D023 Al3Zr, (100) surface plane, film thickness 10.0 Å; DFT (PBEsol); electron work function 4.34 eV [lab value: Al3Zr (phase not stated): work function = 3.31 eV (1400 K, approximate)]
Mo2HfN3 (space group P6322, hexagonal), (10-10) surface plane, film thickness 8.7 Å; r2SCAN+SOC (remark: doubtful: the differences between the cells may be largely numerical noise or rounding); electron work function 3.38 eV